{"formula": "MoF₆(ads) → MoF₅(ads) + F(ads) on Mo(110) at a F precoverage of 10.7 nm⁻²", "case": "surface cell area 1.12 nm²", "xc": "optB88-vdW//rev-vdW-DF2", "remark": "the same calculation in rev-vdW-DF2 missed its lab check on clean surfaces' barriers; the layer has a lower arrangement that the search missed; the layer rearranges into a higher form than its reference, and a lower one may exist; DFT didn't follow the whole path; the clean surface's value is doubtful", "energy of the transition state less that on the clean surface, both relative to the gas [eV]": 0.58}
{"formula": "elementary step *H₂ → 2 *H on Ru(10-15) in the presence of 2.4 adsorbed EtCp per nm²", "case": "surface cell area 1.69 nm²", "xc": "RPBE//rev-vdW-DF2", "remark": "the clean surface's cell may differ in width", "energy of the transition state less that on the clean surface, both relative to the gas [eV]": 0.44}
{"formula": "reaction Rh(acac)(CO)2* + O* → Rh(CH3C(O)CHC(CH2)O)(CO)2* + OH* on Rh(111) precovered with 7.6 O per nm²", "case": "1.57 nm² cell, acac: acetylacetonate", "xc": "r²SCAN+rVV10//rev-vdW-DF2", "remark": "the same calculation in rev-vdW-DF2 missed its lab check on clean surfaces' barriers; the layer rearranges into a higher form than its reference, and a lower one may exist; the search may have missed a lower arrangement of the layer; the slab's lower magnetic state isn't used; the clean surface's cell may differ in width", "energy of the transition state less that on the clean surface, both relative to the gas [eV]": 2.53}